Task: estimate the r2SCAN+rVV10 result for Ba3PbCl8 in I4/mmm.
Answer: theoretical density 4.01 g/cc, E_compound − E_competing phases 26 meV per atom and cohesive energy of the solid 4.30 eV atom⁻¹